First-principles data

Crystal; Space group; Method; Result
CaAu; Cmcm; r²SCAN; "shortest Au–Au distance 2.90 Å; Ca–Au nearest-neighbor distance 3.09 Å"
LuScO3; Pnma, No. 62; GW (G0W0 from r²SCAN); calculated electronic band gap 7.18 eV
PbSnAt4; P2/m; r²SCAN+rVV10; electron effective mass m* 0.23 mₑ
Co2As; P-62m, No. 189; r²SCAN; "L* 78; a* value -1; b* 2; C* (CIELAB color) 2"